{"compound": "stannite-type Cu2HgSiTe4", "system": "Zn dopant on a Hg site (ZnHg), 1 in 5", "method": "LDA", "remark": "doubtful: it includes the strain energy of another functional's geometry", "energy of substitution [eV]": -0.13}
{"compound": "chalcopyrite ZnSiP2", "space_group": "I-42d", "system": "Ca substituting for Zn, 1 in 8", "method": "HSE06", "theoretical width of the largest electronic gap close to EF [eV]": 1.967, "theoretical energy gap between occupied and unoccupied states [eV]": 1.967, "observed": "undoped ZnSiP2 (chalcopyrite, I-42d): band gap = 2.07 eV (pseudodirect)"}
{"compound": "Ti2TaC2N", "space_group": "P-3m1", "system": "neutral C-site vacancy (VC), 24-atom cell", "method": "OFR2", "N(E) within ~0.4 eV of EF [states/eV per atom]": 0.356}
{"compound": "LaRuAsO", "space_group": "P4/nmm", "system": "(100) facet, 4.1 Å film", "method": "r2SCAN", "mean nearest-neighbor separation [Å]": 2.310, "film thickness (nucleus to nucleus) [Å]": 2.627, "shortest interatomic distance [Å]": 2.270}
{"compound": "RaCd2P2", "space_group": "P-3m1", "system": "(11-20) facet, 6.6 Å film", "method": "HSE06", "theoretical E_gap [eV]": 0.99}
{"compound": "Hf5Te4", "space_group": "I4/m", "system": "Mn dopant on a Hf site (MnHf) (13-fold site), 1 in 15", "method": "r2SCAN+rVV10", "N(E) within ~0.4 eV of EF [states/eV per atom]": 0.573, "spin polarization around the Fermi energy [%]": 3.19, "total spin magnetic moment of the cell [μB]": 3.008, "highest spin moment of any atom [μB]": 4.077}
{"compound": "BaMgAuZn", "space_group": "R3m", "system": "neutral Mg on the Au site (MgAu), 32-atom cell", "method": "PBEsol", "N(E) within ~0.4 eV of EF [states/eV per atom]": 0.605}
{"compound": "BaCaPt2Ga2", "space_group": "P-3m1", "system": "(11-20) surface, 8.8 Å film", "method": "r2SCAN", "γ_surf [J/m²]": 0.80}
{"compound": "CrMoAs2", "space_group": "Pmc21", "method": "r2SCAN+rVV10", "ΔHf [eV per atom]": -0.16}
{"compound": "V3Co13", "space_group": "Amm2", "system": "neutral H interstitial (H_i), 32-atom cell", "method": "WC", "remark": "doubtful", "N(E) within ~0.4 eV of EF [states/eV per atom]": 1.219, "total spin magnetic moment of the cell [μB]": 20.09, "highest spin moment of any atom [μB]": 1.331}
{"compound": "Ca5Ge3H", "space_group": "I4/mcm", "system": "neutral H-site vacancy (VH), 36-atom cell", "method": "r2SCAN", "N(E) within ~0.4 eV of EF [states/eV per atom]": 0.469}
{"compound": "AgCdAlTe3", "space_group": "Cm", "system": "Ga dopant on a Cd site (GaCd), 1 in 6", "method": "r2SCAN", "energy of substitution [eV]": 1.22}
{"compound": "TiSi2-type RuAl2", "system": "In dopant on a Ru site (InRu), 1 in 8", "method": "r2SCAN+rVV10", "energy of substitution [eV]": 5.17}
{"compound": "Ag3Cu2", "space_group": "P4/nmm", "system": "(101) facet, 8.4 Å film", "method": "PBEsol", "N(E) within ~0.2 eV of EF [states/eV per atom]": 0.322}
{"compound": "LiBa2CuP2", "space_group": "P-6m2", "system": "(11-20) facet, 6.4 Å film", "method": "HISS", "theoretical E_gap [eV]": 1.34}
{"compound": "Co6CuAg", "space_group": "Pmm2", "method": "PBEsol", "energy relative to the composition-weighted average of Co3Ag and Co3Cu in their Pmmn forms [meV per atom]": 13.78, "Poisson's ratio (Voigt–Reuss–Hill average)": 0.326, "aggregate compressional wave velocity VP [km s⁻¹]": 5.661, "isotropic aggregate VS [km s⁻¹]": 2.875, "Debye characteristic temperature from elastic data [K]": 426.9}
{"compound": "tetragonal CaWO4", "system": "Fe dopant on a W site (FeW), 25% Fe", "method": "r2SCAN+rVV10", "total spin magnetic moment of the cell [μB]": 2, "highest spin moment of any atom [μB]": 1.363}
{"compound": "YScCS", "space_group": "R3m", "system": "Pb dopant on an Y site (PbY), 1 in 13", "method": "HSE06", "theoretical width of the largest electronic gap close to EF [eV]": 0.262, "theoretical energy gap between occupied and unoccupied states [eV]": 0.000}
{"compound": "Ag2CuPS4", "space_group": "I-4", "system": "As dopant on a P site (AsP), 1 in 4", "method": "r2SCAN", "energy of substitution [eV]": 0.86}
{"compound": "IrNiCuAg4", "space_group": "Cm", "method": "PBEsol", "theoretical E_gap [eV]": 0.00}
{"compound": "Mg3ZnAl", "space_group": "C2/m", "system": "(110) facet, 8.4 Å film", "method": "HISS", "remark": "doubtful: it includes the strain energy of another functional's geometry", "γ_surf [J/m²]": 0.75}
{"compound": "TiZnGa", "space_group": "P63/mmc", "system": "(11-20) facet, 8.4 Å film", "method": "r2SCAN", "γ_surf [J/m²]": 1.54}
{"compound": "Co4N", "space_group": "Pm-3m", "system": "Cu substituting for Co (12-fold site), 1 in 32", "method": "r2SCAN", "N(E) within ~0.4 eV of EF [states/eV per atom]": 0.861, "spin polarization around the Fermi energy [%]": -77.82, "total spin magnetic moment of the cell [μB]": 51.79, "highest spin moment of any atom [μB]": 2.111}
{"compound": "ordered ZrS1.5Te0.5", "space_group": "C2/m", "system": "As dopant on a S site (AsS) (site 2 of 3), 1 in 18", "method": "r2SCAN+D3(BJ)", "energy of substitution [eV]": 2.36}